DFT results

compound, space group, case, method, remark, ΔBE(Te 3d) vs. defect-free bulk [eV], Te 3d initial-state CLS vs. defect-free bulk [eV], final-state relaxation contribution to the Te 3d BE shift from the perfect-lattice value [eV]
zinc-blende cadmium telluride, F-43m, "I-for-Te substitution, charge +1, atom: Te with 4 Cd at 2.79 to 2.86 Å, 4.7 Å from the defect", r2SCAN ΔSCF, "such values missed their lab check, which had only other elements", 0.31, 0.30, 0.01